{"compound": "bcc Li", "method": "DFT (r2SCAN)", "work of adhesion on sapphire(0001) (r2SCAN) [J/m^2]": 2.09}